Computed values

Within HSE06, RuNi8 (space group I4/mmm, no. 139) is found to have a ΔH_f of -0.1 eV per atom.

tetragonal LiLuF4 was studied in PET-MAD-S 1.6 (machine-learned potential), where its ΔH_f equals -4.0 eV per atom.